Calculated properties

* aqueous species RuF5(H2O)⁻, octahedral, triplet: ωB97M-V/SMD//B3LYP-D4 with no outer waters Ru charge in Knizia's intrinsic atomic orbital scheme 1.91 e, average IAO charge per F ligand -0.62 e, net charge on the water ligand from IAO population analysis 0.22 e, intrinsic atomic orbital (IAO) charge of the most positive hydrogen 0.452 e, unpaired spin population on the Ru atom 1.68
* [Ru(C2O4)(H2O)4](aq), octahedral, singlet, ligand bound by 2 carboxyl O; ligand, in any protonation state: oxalate: ωB97M-V/SMD//B3LYP-D4 with no outer waters Ru charge in Knizia's intrinsic atomic orbital scheme 0.90 e, intrinsic atomic orbital charge on the oxalate ligand -1.53 e, average net charge per water ligand from IAO population analysis 0.16 e, intrinsic atomic orbital (IAO) charge of the most positive hydrogen 0.435 e